Crystal  System  Functional  Remark  Result
aqueous cleavage of the Si-N bond of SiH2(NH2)-NHSiH3 (a cluster model of hydrogen-rich nitride or polysilazane) by F⁻  microsolvated by 3 extra waters, 1 mol/L etchant, associative route  r2SCAN-D4/SMD//B3LYP-D4  this method missed its lab check  relative free energy ΔG of the adduct INT3 at 25 °C with the separated reactants as reference 21.2 kJ/mol; Gibbs free energy of the fourth transition state (H transfer) relative to the separated reactants at 25 °C 33.9 kJ/mol; ΔG of adduct intermediate IM4 with respect to the separate reactants at 25 °C 33.9 kJ/mol; free energy of TS5 (Si-N bond breaking) at 25 °C with respect to the separated reactants 36.0 kJ/mol; ΔG$_{PC}$ relative to isolated reactants (T = 25 °C) -12.3 kJ/mol
the aqueous cleavage of the Ti-O bond of TiF3-OTi(OH)3 (a cluster model of TiO2) by HF2⁻  3 further explicit waters, etchant at 1 mol/L, a path on which the metal first binds the new group  ωB97M-V/SMD//B3LYP-D4  this method missed its lab check; includes the metal's uptake of water; the metal may hold too few waters; forms with a further bridge, which can be much lower, were left out  third-intermediate free energy relative to infinitely separated reactants (non-water ligand added to the metal, bond still intact, T = 25 °C) -78.4 kJ/mol; ΔG$_{TS4}$ relative to the sum of the isolated reactants (Ti-O scission, T = 25 °C) -34.0 kJ/mol; ΔG$_{PC}$ relative to isolated reactants (T = 25 °C) -74.4 kJ/mol